Computed values

[r2SCAN+U] Fe2W3O12 (Pm, no. 6): largest atomic moment = 4.03 μB, magnetisation = 0.00 T, lead of parallel spins over the best other order = -3 meV per magnetic atom
[RPBE] LiTl2GaF6 (Fm-3m, no. 225), compare: mixture: volume in RPBE = 15.89 Å³ per atom, formation energy in RPBE = -2.299 eV per atom
[r²SCAN] TiNbO4 (I-4m2, no. 119): formation energy = -3.02 eV per atom
[HSE] ordered LiGa0.5Al0.5O2 (R3m, no. 160): calculated band gap = 6.59 eV
[HSE] MnO (I-4m2, no. 119): calculated least direct gap = 1.93 eV, density = 4.50 g/cm³; vs measured: MnO (manganosite, Fm-3m): density 5.36 g/cm³
[r2SCAN+rVV10] K2Ba(OH)2S·6H2O (P4mm): formation energy = -1.31 eV per atom
[r²SCAN] SrEuBe2Si2 (P-3m1): largest atomic moment = 6.72 μB, magnetisation = 0.67 T, size of the spin polarisation at Fermi level = 87 %, lead of parallel spins over the best other order = 3 meV per magnetic atom
[GGA-PBE] LiMgPS4 (I-4): calculated band gap = 2.67 eV
[G0W0 from HSE06] NH4(HF)2F (Imm2): least direct gap by G0W0 from HSE06 = 12.85 eV, excess of the least direct gap over the band gap by G0W0 from HSE06 = 0.05 eV
[GGA-PBE] Na3CuGe4 (Pmmn, no. 59): energy above competing phases = -9 meV/atom
[HSEsol] Li4AgI5 (I4/m, no. 87): calculated band gap = 3.35 eV
[r²SCAN] EuNiIr (Imma, no. 74): largest atomic moment = 6.73 μB, magnetisation = 1.45 T, size of the spin polarisation at Fermi level = 78 %
[r²SCAN] Li5V3O8 (C2, no. 5): largest atomic moment = 1.11 μB, magnetisation = 0.17 T, lead of parallel spins over the best other order = -16 meV per magnetic atom
[GGA-PBEsol] Ca4Ag4Cd (I4/mmm, no. 139): magnetic moment = 0.00 μB per atom
[r²SCAN] NaBiS2 (I41/amd): volume = 23.4 Å³ per atom
[r²SCAN] Li5YbMgBi3 (I4mm, no. 107): density = 6.40 g/cm³, energy above competing phases = 40 meV/atom, cohesive energy = 2.49 eV/atom, states at Fermi level = 0.40 per eV per atom
[r2SCAN+U] Li2VTeO6 (P1, no. 1): density = 4.49 g/cm³, energy above competing phases = 27 meV/atom
[r2SCAN+rVV10] Rh2AsSe3 (P21, no. 4): magnetic moment = 0.00 μB per atom
[PBEsol+DMFT at 600 K, paramagnetic] K2MnV2O7 (P-421m, no. 113), double counting: following, kelvin: 600: gap of the paramagnet by DMFT = 2.8 eV, paramagnet's largest lasting local moment along one axis by DMFT = 4.8 μB, largest instantaneous local moment along one axis by DMFT = 4.80 μB
[DD-r2SCANH with spin-orbit coupling] ordered Mg0.75Cd0.25S (Cmmm, no. 65): calculated band gap = 3.32 eV
[r2SCAN+rVV10] KBr3 (Pnma): magnetic moment = 0.00 μB per atom
[r²SCAN] KH2PO4 (I-42d, no. 122): density = 2.38 g/cm³, energy above competing phases = 10 meV/atom, cohesive energy = 4.49 eV/atom; vs measured: density 2.338 g/cm³ (tetragonal, specific gravity)
[r2SCAN+U] RbMnClF3 (P-62m, no. 189): formation energy = -2.55 eV per atom
[r²SCAN] Y2GeS4 (Fd-3m, no. 227): density = 3.49 g/cm³, energy above competing phases = 100 meV/atom, cohesive energy = 5.13 eV/atom